DFT results

NbP (space group #187), cell parameters taken from WP; PET-OMAD-S (machine-learned potential); Voigt–Reuss–Hill shear modulus 121.7 GPa; VRH Young's modulus 316.1 GPa; single-crystal elastic constant C11 318.7 GPa; single-crystal elastic constant C12 178.6 GPa; single-crystal elastic constant C13 243.1 GPa; single-crystal elastic constant C33 507.5 GPa